DFT results

Calculations on hexagonal TaWTiN$_{3}$ (space group #190) with DFT-PBE (remark: doubtful: it includes the strain energy of another functional's geometry) yield a formation energy per atom of -1.25 eV/atom.

Calculations on hexagonal NaBiS$_{2}$ (space group #187) with DFT-PBEsol yield a hole conductivity effective mass (directional harmonic mean) of 0.740 mₑ.